Computed values

crystal & system & method & remark & energy above the bulk rutile polymorph (P42/mnm) plus free HF at 0 K [meV per cation] & energy of the parent bulk crystal relative to bulk rutile (P42/mnm) [meV per cation] \\
\hline
a free-standing (001) film of 6 cation layers cut from brookite (Pbca) TiO2 & indexed on a 9.2 × 5.4 × 5.1 Å cell, with 5 HF taken up on each face per 50 Å² cell & LDA on r²SCAN+rVV10 geometries & not checked against measurements; these methods wrongly put other TiO2 phases below rutile & -379.2 & -31.7 \\